MgCd₃Zn₂Te₆ (P3m1, #156), biaxially strained by +1% in the (0001) plane by PBE0@PBE -> calculated lowest direct band-gap energy E_dir 2.439 eV
indium monosulfide (C2/m, #12), biaxially strained by -0.5% in the (001) plane by r2SCAN0 -> calculated lowest direct band-gap energy E_dir 3.075 eV; vs experiment: unstrained InS (β, orthorhombic): smallest direct gap = 2.58 eV
WMo₃SeTe₇ (P3m1, #156), biaxially strained by +0.75% in the (0001) plane by rVV10 -> calculated lowest direct band-gap energy E_dir 0.666 eV
SnGe₂SiO₈ (Pmmm, #47), biaxially strained by +1.5% in the (001) plane by PBE0@PBE -> calculated lowest direct band-gap energy E_dir 3.502 eV